Crystal & Case & Method & ⁷⁵As nuclear quadrupole coupling constant [MHz] & EFG asymmetry (V$_{xx}$ − V$_{yy}$)/V$_{zz}$ & Site spin magnetisation (Voronoi-cell integration) [electrons] \\
\hline
cubic GaAs & Zr incorporated on the Ga sublattice, charge 0, spin 1/2, about D2 symmetry, nucleus: As with 4 Ga at 2.44 to 2.46 Å, 6.2 Å from the atom with the most spin, mean of 4 alike & HSE & -5.12 & 0.12 & 0.003 \\